Simulation summary

| compound | space group | method | result |
|---|---|---|---|
| BaLaMnS₄ | Cmcm, no. 63 | r2SCAN | volume per atom 23.7 Å³/atom |
| ScPdAuAl | F-43m | r2SCAN | dNN(Pd–Al) 2.79 Å; dNN(Sc–Au) 2.79 Å |